DFT results

Q: What does PET-OMat-S (machine-learned potential) give for La₈AgAuAl₂ (space group I4/mmm) (remark: doubtful: the cell and its end members may not have kept one structure)?
A: The ΔH_mix relative to La₄AgAl (P4/mmm) and La₄AuAl (P4/mmm) is -0.426 meV per atom.